monoclinic Ag<sub>2</sub>MgSiS<sub>4</sub> in Pc / r2SCAN+rVV10 / shear elastic modulus 16 GPa / Young's modulus 44 GPa
monoclinic Ga<sub>7</sub>Al<sub>24</sub>CrN<sub>32</sub> in Cm / r2SCAN meta-GGA / shear elastic modulus 120 GPa / Young's modulus 301 GPa
V4GaC3 in P63/mmc / DFT (PBEsol) / shear elastic modulus 177 GPa / Young's modulus 427 GPa
rhombohedral Sb<sub>4</sub>Se<sub>3</sub> in R-3m / r2SCAN+D4 / shear elastic modulus 20 GPa / Young's modulus 50 GPa
monoclinic PdV<sub>2</sub>O<sub>6</sub> in C2/c / r2SCAN meta-GGA / shear elastic modulus 19 GPa / Young's modulus 51 GPa
In4GeSb4 in I4/m / r2SCAN+rVV10 / shear elastic modulus 5 GPa / Young's modulus 15 GPa
trigonal cadmium diarsenide (CdAs<sub>2</sub>) in P-3m1 / r2SCAN+rVV10 / shear elastic modulus 23 GPa / Young's modulus 60 GPa
orthorhombic MnFeAl<sub>12</sub> in Amm2 / r2SCAN meta-GGA / shear elastic modulus 71 GPa / Young's modulus 173 GPa
LaRh5P2 in Immm / r2SCAN meta-GGA / shear elastic modulus 69 GPa / Young's modulus 185 GPa
Cr3Si-type V<sub>3</sub>As / DFT (PBEsol) / shear elastic modulus 120 GPa / Young's modulus 303 GPa
orthorhombic AgZn<sub>2</sub>BO<sub>4</sub> in Pmn2<sub>1</sub> / r2SCAN meta-GGA / shear elastic modulus 53 GPa / Young's modulus 142 GPa
Y2AsS in Pnma / r2SCAN meta-GGA / shear elastic modulus 49 GPa / Young's modulus 123 GPa
triclinic CuAl<sub>7</sub>W<sub>12</sub>O<sub>48</sub> in P1 / r2SCAN meta-GGA / shear elastic modulus 39 GPa / Young's modulus 84 GPa
tetragonal CaIr<sub>2</sub>GaGe in P4/nmm / r2SCAN meta-GGA / shear elastic modulus 48 GPa / Young's modulus 130 GPa
4H-tin disulfide in P6<sub>3</sub>mc / r2SCAN meta-GGA / shear elastic modulus 17 GPa / Young's modulus 42 GPa
ZrSi29N40 in Pm / r2SCAN meta-GGA / shear elastic modulus 122 GPa / Young's modulus 314 GPa
hexagonal MgTi<sub>35</sub> in P-6m2 / r2SCAN meta-GGA / shear elastic modulus 51 GPa / Young's modulus 133 GPa
Hg7Cd8OsTe8S8 in P1 / r2SCAN+rVV10 / shear elastic modulus 13 GPa / Young's modulus 35 GPa
tetragonal NdZrSb in I4/mmm / DFT (PBEsol) / shear elastic modulus 42 GPa / Young's modulus 107 GPa
tetragonal AuInSe<sub>2</sub> in I-42m / r2SCAN+rVV10 / shear elastic modulus 9 GPa / Young's modulus 24 GPa
orthorhombic Cr<sub>5</sub>O<sub>12</sub> in Pbcn / r2SCAN+U / shear elastic modulus 51 GPa / Young's modulus 122 GPa
SrMg3SiN4 in I41/a / r2SCAN meta-GGA / shear elastic modulus 81 GPa / Young's modulus 201 GPa
3R-copper scandium oxide / r2SCAN+rVV10 / shear elastic modulus 48 GPa / Young's modulus 131 GPa
orthorhombic Al<sub>16</sub>Ti<sub>7</sub>TaO<sub>40</sub> in Fmm2 / r2SCAN meta-GGA / shear elastic modulus 101 GPa / Young's modulus 260 GPa
orthorhombic CuFeIrS<sub>4</sub> in Imma / r2SCAN meta-GGA / shear elastic modulus 46 GPa / Young's modulus 122 GPa
orthorhombic Y<sub>3</sub>Au<sub>4</sub>Ga<sub>4</sub> in Immm / r2SCAN meta-GGA / shear elastic modulus 37 GPa / Young's modulus 98 GPa
cubic Mg<sub>2</sub>CuZn in Fm-3m / r2SCAN meta-GGA / shear elastic modulus 36 GPa / Young's modulus 91 GPa
Sr12Co5SnSi12O42 in P1 / r2SCAN+U / shear elastic modulus 42 GPa / Young's modulus 109 GPa
monoclinic As<sub>2</sub>TeSe<sub>2</sub> in P2<sub>1</sub>/c / r2SCAN+rVV10 / shear elastic modulus 14 GPa / Young's modulus 34 GPa
tetragonal CsZnP in P4/nmm / r2SCAN meta-GGA / shear elastic modulus 16 GPa / Young's modulus 38 GPa
Ga7BN8 in Cm / r2SCAN meta-GGA / shear elastic modulus 123 GPa / Young's modulus 309 GPa
monoclinic AgCr<sub>3</sub>O<sub>8</sub> in C2/m / r2SCAN meta-GGA / shear elastic modulus 29 GPa / Young's modulus 75 GPa